First-principles data

We ran PBE0@PBE on a two-dimensional (2D) nanosheet of InGa2TeSe2 (No. 8) (2 monolayers) and found that its calculated energy band gap is 2.37 eV.
When PtNi2Te3Se2S (No. 1) is calculated with rev-vdW-DF2, the calculated energy band gap is 0.00 eV.
We ran r2SCAN on CaHf2Ir2 (No. 69) and found that its calculated energy band gap is 0.00 eV.
We ran HSE06 on the (11-20) surface of AgInSeTe (R3m) (8.9 Å film) and found that its calculated energy band gap is 1.04 eV.